H hopping along Si⁰-Si²⁺-O at a thick Si(001)/SiO2 interface, model G (entry 29: Si-Si 2.33 Å, Si-O-Si 138°) by hybrid DFT (HSE06) -> E_f (relative to the atom in c-Si) -0.01 eV
oxygen on the (110) face of vanadium after a 1.4-langmuir dose of O₂ at 350 K by BEEF-vdW (VASP) -> adsorption energy of the last O atoms added -4.86 eV, mean adsorption energy of oxygen -4.90 eV
antimony interstitial at site 1 (4 Ti and 5 Si neighbours) in an amorphous Ti₀.₅₀Si₀.₅₀ contact layer on silicon (sample 23) by r²SCAN (VASP, relaxed, k points: 4, spin orbit: False) -> impurity segregation energy from the bulk -0.92 eV, electron injection barrier shift -0.055 eV, volume change on adding the dopant 15.3 Å^3
departure of C₂F₄ from F₃Si-CF₂CF₃ by MP2 (Psi4, basis: jun-cc-pV(Q+d)Z) -> ΔE‡ 2.001 eV
C-doped W Σ3(112) grain boundary (interstitial site 1, 2-fold supercell) by PET-MAD (a learned potential) -> mean segregation energy ΔE_seg per point defect -1.78 eV, excess free volume 0.308 Å
C for Si in plane 1 (site 3, with 2 Ti and 3 Si as neighbours) at a contact of amorphous Ti0.50Si0.50 on Si, sample 4 by r²SCAN (VASP, relaxed, cutoff ev: 500, datasets: semicore) -> impurity segregation energy from the bulk -0.66 eV, electron injection barrier shift -0.028 eV, volume change on adding the dopant -18.7 Å^3
O2 on Re(0001), with oxygen at 1/4 ML by BEEF-vdW (Quantum ESPRESSO) -> O₂ dissociation energy barrier ΔE‡ 0.00 eV, E_ads(O₂, dissociative) -6.77 eV
Ge hopping along O-Si⁴⁺-O at a Si(110)/SiO2 interface, model D (around 12: Si-O-Si 128° and 127°) by HSE06 (VASP, on relaxed structures, arrangements: 3) -> E_f (relative to the atom in c-Si) 3.88 eV